amorphous InGaZnO4 generated with a cooling rate of 3 K/ps, O atom (bonded to 1 Ga and 2 Zn; to 2 In and 2 Zn without the defect; 1.72 Å from the defect) at an O vacancy (charge +2; the missing O was bonded to 2 Ga and 1 Zn; nearest metals Ga at 1.9 Å, Zn at 1.9 Å, Ga at 2.0 Å, Zn at 3.2 Å and Zn at 3.3 Å) by r2SCAN meta-GGA (remark: such values missed their lab check; a learned potential made the glass) -> quadrupole coupling C_Q of ¹⁷O 4.96 MHz, field-gradient asymmetry η 0.17